First-principles data

1. monoclinic HfO2(001) on amorphous SiO2, O atom (bonded to 2 Si at 1.63 Å and 1 Hf at 2.79 Å; 4.2 Å from the defect's centre; 1.7 Å into the amorphous SiO2 from the interface) at an O vacancy (charge +2; 0.6 Å into the amorphous SiO2 from the interface) in a stack: PBEsol ΔSCF on HSE06 geometries (remark: atoms' shifts narrowly missed their lab check; one small model of the interface) O 1s chemical shift relative to the same atom in the absence of the defect 2.29 eV, O 1s ΔBE, initial-state part (with defect minus without, same atom) 1.77 eV, final-state contribution to the O 1s core-level shift relative to the same atom without the defect 0.52 eV